DFT results

zirconium diboride (space group P6/mmm, No. 191), O_i, O2 partial pressure of 1 bar, provided no compound precipitates by PBEsol on rescaled r²SCAN geometries (remark: not checked against measurements) -> log10 of the oxygen solubility (atoms per host atom) at 100 °C -23.8, log10 of the oxygen solubility (atoms per host atom) at 400 °C -15.3, log10 of the oxygen solubility (atoms per host atom) at 800 °C -11.3